| formula | case | method | defect formation enthalpy at mid-gap EF under the growth conditions most favourable to the defect [eV] | formation energy of the interstitial with the Fermi level at midgap, referenced to the pure element [eV] |
|---|---|---|---|---|
| wurtzite-derived zinc silicon nitride | interstitial Ar atom (Ar_i) | the study of a defect (r2SCAN, against HSE06's band edges) | 10.03 | 10.03 |